Simulation summary

monoclinic CsAgMoBr6 in C2 by r2SCAN+U+rVV10 shifted to the HSE06 gap → refractive index at long wavelengths 2.17, electronic permittivity 4.72, refractive index at 589 nm 1.96, birefringence at long wavelengths 0.430, birefringence at 589 nm 0.646, onset of direct absorption at 1 per μm 0.86 eV
Na2AgCuF8 in P-1 by DFT (r2SCAN) → calculated least direct gap 1.60 eV
LuO(OH) in P21/m by DFT (r2SCAN) → distance to the next valence band 0.27 eV
alpha-cadmium chromate by DFT (r2SCAN) → bulk modulus 59 GPa
triclinic Ca2B8O13(OH)2 in P-1 by DFT (r2SCAN) → mean electron effective mass 0.66 electron masses
Sc6PSe5 in C2/m by DFT (r2SCAN) → interband ε2 (0.5 eV) 50, interband ε2 (0.75 eV) 59, interband ε2 (1 eV) 28, interband ε2 (1.25 eV) 13, interband ε2 (1.5 eV) 8.0, interband ε2 (2 eV) 4.2
cubic NiIrCuGa in F-43m by DFT (r2SCAN) → states at the Fermi level per eV per atom of its element (Ni 3d) 0.66, states at the Fermi level per eV per atom of its element (Ir 5d) 0.61, states at the Fermi level per eV per atom of its element (Cu 3d) 0.17, states at the Fermi level per eV per atom of its element (Ga 4s) 0.019, states at the Fermi level per eV per atom of its element (Ga 4p) 0.10
monoclinic Li4TaVO6 in C2 by r2SCAN+U → formation energy -2.67 eV per atom
tetragonal Sc4Cu3Ga16 in P4/mmm by DFT (r2SCAN) → mean Bader basin volume (Sc) 11.8 Å³, mean Bader basin volume (Cu) 14.1 Å³, mean Bader basin volume (Ga) 18.4 Å³
ZrTiRh in P4/nmm by DFT (r2SCAN) → volume 17.2 Å³ per atom
monoclinic ScGa2Al6 in C2/m by DFT (r2SCAN) → quadrupole coupling size (Ga) 22.5 MHz, highest NQR line (Ga) 11.3 MHz
tetragonal LaPdGa3Ge in I4mm by DFT (r2SCAN) → colour CIELAB (L*) 80, colour CIELAB (a*) -2, colour CIELAB (b*) -1, colour CIELAB (C*) 2
hexagonal ZrCo3Si2 in P6/mmm by DFT (r2SCAN) → interband ε2 (3 eV) 11, interband ε2 (5 eV) 7.4
C9H10F6O5 in P21 by r2SCAN+rVV10 → formation energy -0.87 eV per atom
CsH3P2O7·H2O in P-1 by DFT (r2SCAN) → bulk modulus 20 GPa
triclinic PbIn2UBr8 in P-1 by r2SCAN+U → magnetisation 0.050 T
orthorhombic BaPtAuAl5 in Imm2 by DFT (r2SCAN) → formation energy -0.68 eV per atom
tetragonal SrPd2SnAs in P4/nmm by DFT (r2SCAN) → states at Fermi level with spin-orbit coupling 0.47 per eV per atom
tetragonal HfRh4Zn2Sn in P4/mmm by DFT (r2SCAN) → absorption of a small sphere in water (400 to 700 nm) 12 μm²/μm³, absorption of a small sphere in water (700 to 1350 nm) 5.0 μm²/μm³
tetragonal HfNbSi2P2 in P4mm by DFT (r2SCAN) → interband ε2 (0.5 eV) 30, interband ε2 (0.75 eV) 17, interband ε2 (1 eV) 17, interband ε2 (1.25 eV) 15, interband ε2 (1.5 eV) 14, interband ε2 (2 eV) 13
monoclinic Rb2PoSe4 in C2/m by r2SCAN+rVV10 → mean Bader basin volume (Rb) 27.4 Å³, mean Bader basin volume (Po) 36.7 Å³, mean Bader basin volume (Se) 34.0 Å³
C10H20O2Si in P-1 by r2SCAN+rVV10 → hole mass (at 12° from the normal to the ac plane) 1.9 m_e, hole mass (at 2° from a) 11 m_e
tetragonal Hf2TiCu in P4/mmm by DFT (r2SCAN) → permittivity at 633 nm (ε1) -10, permittivity at 633 nm (ε2) 24
trigonal Ac2ONF in P3m1 by r2SCAN shifted to the HSE06 gap → onset of direct absorption at 1 per μm 3.67 eV, calculated onset above band gap 0.71 eV, onset of direct absorption at 10 per μm 3.94 eV, direct absorption at 589 nm 0.00 per μm, efficiency of an ideal solar cell 0.5 μm thick by direct absorption 0.8 %
EuNiIn2 in Cmcm by DFT (r2SCAN) → mean interband ε2 from 800 to 2500 nm 31
Ni5AlSb in P4/mmm by DFT (r2SCAN) → absorption of a small sphere in water (400 to 700 nm) 19 μm²/μm³, absorption of a small sphere in water (700 to 1350 nm) 2.8 μm²/μm³
monoclinic Yb2WO6 in P2/c by r2SCAN shifted to the HSE06 gap → refractive index at long wavelengths 2.00, electronic permittivity 3.99, refractive index at 589 nm 2.03, birefringence at long wavelengths 0.073, birefringence at 589 nm 0.078, Abbe number 49
cubic KTl2AlF6 in Fm-3m by DFT (r2SCAN) → distance to the next valence band 0.12 eV
tetragonal Tl9GdTe6 in I4/m by r2SCAN+rVV10 → effective density of valence states at 300 K 4.2e+18 per cm³, distance to the next valence band of its spin 0.60 eV, distance to the valence top of the other spin 0.02 eV
tetragonal Pd5In2Bi in I4/mmm by DFT (r2SCAN) → states at Fermi level with spin-orbit coupling 0.38 per eV per atom
orthorhombic Fr2GeP2 in Ibam by r2SCAN+rVV10 → nearest neighbours (Ge–P) 2.36 Å, nearest neighbours (Fr–P) 3.58 Å
orthorhombic Sc2PtAl in Pmm2 by DFT (r2SCAN) → states at the Fermi level per eV per atom of its element (Sc 3d) 0.39, states at the Fermi level per eV per atom of its element (Pt 5d) 0.20, states at the Fermi level per eV per atom of its element (Al 3p) 0.23